Calculated properties

compound; space group; theory; formation energy [eV/atom]
NiFeSeTe; Pmm2; rev-vdW-DF2; -0.17